Computed values

Hf3Ti4CN6 [R3m], Sn substituting for Ti (site 3 of 4), 25% Sn / r²SCAN / mean distance between the dopant and its 6 nearest neighbours: 2.987 angstrom / change in average atomic volume: 15.09 %
cation-ordered rock salt NbLi<sub>3</sub>O<sub>4</sub>, substitutional nickel impurity at the lithium site, 1 of 12 replaced / r²SCAN / mean distance between the dopant and its 6 nearest neighbours: 2.176 angstrom / change in average atomic volume: 0.959 %
trigonal Bi<sub>2</sub>In<sub>2</sub>Se<sub>5</sub> [P-3m1], substitutional lead impurity at the indium site, 1 of 14 replaced / rVV10 (remark: doubtful: the cells may differ in a second way, such as a distortion that only some of them made, so their differences needn't come from the stated change) / mean distance between the dopant and its 6 nearest neighbours: 3.117 angstrom
monoclinic TiCaF<sub>5</sub> [C2/c], substitutional lead impurity at the titanium site, 16.7% Pb-doped / r²SCAN / mean distance between the dopant and its 6 nearest neighbours: 2.443 angstrom / change in average atomic volume: 1.474 %
triclinic BiBaO<sub>3</sub> [P-1], substitutional selenium impurity at the bismuth site (site 2 of 2), 1 of 6 replaced / GGA-PBEsol (remark: doubtful: the cells may differ in a second way, such as a distortion that only some of them made, so their differences needn't come from the stated change) / mean distance between the dopant and its 6 nearest neighbours: 1.883 angstrom
NaIn2GaF6 [Fm-3m], Pb substituting for Ga, 1 in 4 / r²SCAN / mean distance between the dopant and its 6 nearest neighbours: 2.435 angstrom / change in average atomic volume: 6.586 %
triclinic Sc<sub>6</sub>SbAs<sub>3</sub>S<sub>2</sub> [P-1], substitutional tungsten impurity at the scandium site (next to 3 As, 2 S and 1 Sb), 1 of 18 replaced / r²SCAN (remark: doubtful: the result may have an error that comes from the set-up or the analysis) / mean distance between the dopant and its 6 nearest neighbours: 2.722 angstrom
tetragonal ordered Mg<sub>0.5</sub>Cd<sub>0.5</sub>S<sub>0.5</sub>Se<sub>0.5</sub> [P4/mmm], substitutional zinc impurity at the magnesium site, 1 of 8 replaced / GGA-PBEsol (remark: doubtful: the result may have an error that comes from the set-up or the analysis) / mean distance between the dopant and its 6 nearest neighbours: 2.769 angstrom